[MS-B86bl] MgIrCuAl [F-43m], neutral Al vacancy, 32-atom cell, from the pure elements (remark: doubtful: it includes the strain energy of another functional's geometry): formation energy E_f = 3.08 eV
[r²SCAN+SOC] orthorhombic HgZn₂S₃ [Pmm2, No. 25], neutral zinc vacancy (site 1 of 3), 48 atoms per supercell, pure elements as reference: formation energy E_f = 3.96 eV